| formula | symmetry | functional | μ_spin(V) [μ_B] |
|---|---|---|---|
| V5Ge3 | I4/mcm | vdW-DF3-opt2 | 0.00 |
| C40 VSi2 | - | revTPSS | 0.00 |
| LaVI5O16 | P2_1/c | MS2 | 0.70 |
| NaVSi2O6 | C2/c | HSE06 | 1.52 |
| rocksalt VN | Fm-3m | SCAN | 1.11 |
| VCl3 | R-3 | optB86b-vdW | 1.70 |
| V2CAs | P6_3/mmc | PBE+U | 1.15 |
| Sr2(VO)3(SeO3)5 | Pnma | PBE0 | 0.70 |